| compound | symmetry | theory | result |
|---|---|---|---|
| Sc2PdIn | P4/mmm | r²SCAN | Fermi-level DOS projected onto Sc 3d orbitals (per eV per Sc atom) 0.69; Fermi-level DOS projected onto Pd 4d orbitals (per eV per Pd atom) 0.22; Fermi-level DOS projected onto In 5s orbitals (per eV per In atom) 0.034; Fermi-level DOS projected onto In 5p orbitals (per eV per In atom) 0.32 |
| Y₃ScTe₄ | Cmmm, orthorhombic | r2SCAN+rVV10 | ε1 at 633 nm -2.0; imaginary relative permittivity (2nk) at 633 nm 2.9 |
| Li₂SrPaCl₈ | Cmmm, orthorhombic | r2SCAN+rVV10 shifted to the HSE06 gap | static index of refraction (electronic only) 1.67; high-frequency relative permittivity 2.77; index of refraction at 589 nm 1.69; Δn(λ → ∞) 0.043; birefringence at 589 nm 0.046; reciprocal dispersive power 48 |
| K₂InPuO₆ | Fm-3m, cubic | r²SCAN | shortest Pu–O bond length 2.00 Å; shortest In–O bond length 2.16 Å; shortest K–O bond length 2.94 Å |
| BaSr₂In₂As₄ | C2/m, monoclinic | r2SCAN+rVV10 | E_hull 90 meV per atom; crystal binding energy relative to isolated atoms 3.61 eV atom⁻¹; volumetric mass density 5.35 g/cm^3 |
| RbPuH₂Br₈ | P-1, triclinic | HSE06 | calculated Eg 1.46 eV |
| Ti2WB6 | P6/mmm | r²SCAN | formation energy from the elements -0.82 eV atom⁻¹ |
| NaAcTiO₄ | P4/nmm, tetragonal | r²SCAN | calculated Eg 2.96 eV |
| Sr₃CePu₂N₆ | C2/m, monoclinic | r²SCAN | magnetic moment 0.67 μ_B/atom |
| Ti₅VIr₆ | Immm, orthorhombic | r²SCAN | principal component of the electric field gradient at the vanadium site -2.04 ×10²¹ V/m²; asymmetry parameter of the electric field gradient at V 0.20; V NQCC (absolute value) 2.57 MHz; highest V NQR frequency 0.548 MHz |
| LaAlSi | P-6m2, hexagonal | r²SCAN | average QTAIM atomic volume of La 23.9 Å3; average QTAIM atomic volume of Al 13.4 Å3; average QTAIM atomic volume of Si 32.1 Å3 |
| Ti₂Zn₃In₃ | Pmmm, orthorhombic | r²SCAN | bulk elastic modulus 99 GPa |
| VW3Cr4 | P4/mmm | r²SCAN | avg. Bader charge (V) 0.60 e; avg. Bader charge (W) -0.32 e; avg. Bader charge (Cr) 0.09 e |
| ZrNb₃ | Immm, orthorhombic | r²SCAN | avg. Bader charge (Zr) 0.83 e; avg. Bader charge (Nb) -0.28 e |
| LaNbSi | I4/mmm, tetragonal | r²SCAN | resistivity–mean free path product along the worst axis 60.3 ×10⁻¹⁶ Ω m² |
| Bi₄MnTe₇ | C2/m, monoclinic | r2SCAN+rVV10 | centre of gravity of the occupied Te 5s states with respect to the top of the valence band -10.65 eV; occupation n_5p per Te atom 4.5; centre of gravity of the occupied Te 5p states with respect to the top of the valence band -2.18 eV |